Simulation summary

Compound; Case; Theory; Remark; Result
amorphous-phase ZrSiO₄; reaction Si-O + NH3 → Si-NH2 + H-O of one molecule with one Si-O bond, for one representative 1.64 Å Si–O bond, attacked Si coordinated by 4 O, leaving O by 2 Si, Si–O–Si angle 120°; PBE0-D3(BJ) on r²SCAN+rVV10 geometries; "the same calculation in r2SCAN+rVV10 missed its lab check on reaction energies; a learned potential made the glass; other bonds change too; the search is unsure in glasses with a metal"; reaction energy (from the free gas and the empty glass, negative if favourable) 0.83 eV
hydroxylated β-Ga₂O₃(010) surface (5.8 terminal OH nm⁻², 5.8 bridging OH nm⁻²); "reaction O-H* + O-Ga(OH)2* → (O)2Ga(OH)* + H2O (condensation; following O-H* + GaMe3 → O-GaMe2* + CH4 and then O-GaMe2* + H2O → O-GaMe(OH)* + CH4 and then O-GaMe(OH)* + H2O → O-Ga(OH)2* + CH4; the grafted Ga is bonded to one O and one OH of the surface), in-plane supercell area 1.37 nm²"; r²SCAN+rVV10; not checked against measurements; reaction energy (to the separated products, at the best site found) 1.19 eV